Compound; Space group; System; Method; Remark; Result
NiW; Pmm2; -1% biaxial strain in the (001) plane; GGA-PBEsol; -; "density of states within about 0.2 eV of the Fermi level 0.900 states/eV per atom; energy relative to the unstrained cell 3.479 meV/atom; mean in-plane stress, positive in tension -4.053 GPa"
SnSi4CGe4; R3m; at 3 GPa; LAK; doubtful; density of states within about 0.2 eV of the Fermi level 0.048 states/eV per atom
TiWS2Se2; P3m1; -; GGA-PBE; -; density of states within about 0.2 eV of the Fermi level 0.311 states/eV per atom
CoCuIn2; P-6m2; at 6 GPa; revPBE; -; "density of states within about 0.2 eV of the Fermi level 0.655 states/eV per atom; spin polarisation near the Fermi level -25.67 %; largest spin moment on one atom 0.818 μB"
InB3N2As2; P3m1; -; LDA; -; density of states within about 0.2 eV of the Fermi level 0.136 states/eV per atom
Hg4PbSiP4; Amm2; at 4 GPa; r²SCAN; -; density of states within about 0.2 eV of the Fermi level 0.320 states/eV per atom
Ru-Pt-Ni compound Ru2PtNi; P4mm; -; GGA-PBEsol; -; "density of states within about 0.2 eV of the Fermi level 1.185 states/eV per atom; mean Fermi velocity 3.830 10⁵ m/s"
HfSi2; Fddd; -; GGA-PBEsol; -; density of states within about 0.2 eV of the Fermi level 0.299 states/eV per atom
WPtS4 (tungsten platinum sulfide); P2/m; -; PBE+D3(BJ); -; density of states within about 0.2 eV of the Fermi level 0.463 states/eV per atom
Co-Rh-Al compound Co3RhAl4; Im-3m; using the Ru3RhAl4 cell parameters; r²SCAN; -; "density of states within about 0.2 eV of the Fermi level 0.459 states/eV per atom; spin polarisation near the Fermi level 28.54 %; largest spin moment on one atom 0.698 μB"
Fe-Co-Pt-Ni compound Fe3CoPtNi; P3m1; -; GGA-PBEsol; -; "density of states within about 0.2 eV of the Fermi level 0.936 states/eV per atom; spin polarisation near the Fermi level -21.61 %; largest spin moment on one atom 2.579 μB"
Ti3InN4; Pm-3m; -; GGA-PBEsol; -; "density of states within about 0.2 eV of the Fermi level 0.461 states/eV per atom; shear modulus (Hill average) 141.7 GPa; Young's modulus (Hill average) 359.5 GPa; elastic constant C11 451.7 GPa; elastic constant C12 162.0 GPa; elastic constant C44 139.7 GPa"
ordered ZrSe0.5S0.5; Imm2; using the Ti2SeS cell parameters; GGA-PBEsol; -; density of states within about 0.2 eV of the Fermi level 0.134 states/eV per atom
Pt4Co2Ge3; Amm2; -1% biaxial strain in the (001) plane; GGA-PBE; -; "density of states within about 0.2 eV of the Fermi level 0.659 states/eV per atom; spin polarisation near the Fermi level -41.99 %; largest spin moment on one atom 0.768 μB; energy relative to the unstrained cell 1.412 meV/atom; mean in-plane stress, positive in tension -1.437 GPa"
Al2GaN2As; I-4m2; -; PBE+D3; -; density of states within about 0.2 eV of the Fermi level 0.140 states/eV per atom
TiCa3CAs2; P-6m2; 2 GPa; r²SCAN; not the ground state; "density of states within about 0.2 eV of the Fermi level 0.495 states/eV per atom; spin polarisation near the Fermi level 10.82 %; largest spin moment on one atom 0.608 μB"